DFT results

crystal  case  method  remark  lower limit of log10 of the uptake rate on TiN(100) over that on Si3N4 at 150 °C  lower limit of log10 of the uptake rate on TiN(100) over that on Si3N4 at 250 °C  lower limit of log10 of the uptake rate on TiN(100) over that on Si3N4 at 350 °C  upper bound on log10(r_TiN(100)/r_Si3N4) at 150 °C  upper bound on log10(r_TiN(100)/r_Si3N4) at 250 °C  upper bound on log10(r_TiN(100)/r_Si3N4) at 350 °C
bare TiN(100) versus amorphous Si3N4 with 4.3 NH2 and 4.3 NH per nm²  initial uptake of tricarbonyl(trimethylenemethane)ruthenium after the inhibitor butylamine (100 Pa; a layer with a one-molecule gap in each cell wherever it stays), precursor at 10 Pa  transition-state theory on rev-vdW-DF2//r2SCAN+rVV10 (no better than guessing on published processes)  this method missed its lab check on sticking probabilities; first steps on ideal surfaces, not a film's selectivity; one patch of a glass that a learned potential made; the limits are for a further step that takes 1 s or no time; the slab has a lower form; this approach missed its lab check on selectivity; uptake on Si3N4 is rough; uptake on TiN(100) is rough  -20.4  -16.9  -14.5  -15.2  -11.4  -9.9